Simulation summary

At the r2SCAN meta-GGA level, La1 Pd2 Sc1 Zn2 (P-3m1) shows an average QTAIM atomic volume of La of 23.6 Å^3, an average QTAIM atomic volume of Sc of 11.2 Å^3, an average QTAIM atomic volume of Pd of 24.6 Å^3 and an average QTAIM atomic volume of Zn of 17.4 Å^3.

At the r2SCAN meta-GGA level, Ni1 Ta14 (P4_2/mnm) shows a ρλ product along the least favorable axis of 29.7 ×10⁻¹⁶ Ω m².

According to r²SCAN+U+rVV10, VI2·2H2O (P-1) has an enthalpy of formation of -1.00 eV/atom.

According to r2SCAN meta-GGA, C2 Ge1 S1 Zr4 (P-6m2) (remark: metallic, and in good metals electrons carry most of the heat) has an electronic thermal conductivity at room temperature from the Wiedemann–Franz law (PBEsol) of 16 W/m-K, a B/G of 1.53, a longitudinal wave velocity of 6.85 km s⁻¹, a S-wave velocity V_S of 4.05 km s⁻¹, a Debye velocity of 4.48 km s⁻¹, a Debye temperature θ_D of 529 K and a lower limit of lattice thermal conductivity of 1.3 W/m-K.

At the r2SCAN meta-GGA level, TlGaTeO6 (P-31c) shows an occupation n_6s per Tl atom of 0.8, a thallium 6s band centre (filled states only, valence band top at zero) of -5.25 eV, an occupation n_6p per Tl atom of 0.7, a thallium 6p band centre (filled states only, valence band top at zero) of -3.16 eV, an occupation n_4s per Ga atom of 0.5 and a gallium 4s band centre (filled states only, valence band top at zero) of -5.53 eV.

According to r²SCAN+rVV10 shifted to the HSE06 gap, Mo1 Se2 Te4 W2 (P3m1) has an ordinary-ray index of refraction at a wavelength of 589 nm of 4.78 and a refractive index n_c at 589 nm of 3.60.

According to r²SCAN+rVV10, AgBiSe2 (Fdd2) has a selenium 4p band centre (filled states only, valence band top at zero) of -2.96 eV.

At the r²SCAN+rVV10 level, As1 Au2 Ba1 Sb1 (P2_1/m) shows a ρλ product along the least favorable axis of 44.0 ×10⁻¹⁶ Ω m².